| Crystal | Space group | Method | Result |
|---|---|---|---|
| half-Heusler TiCoAs | F-43m | r2SCAN | theoretical band-gap energy 1.46 eV |
| Sr3Au3Ga8 | C2/m | r2SCAN | ΔEf -0.51 eV per atom |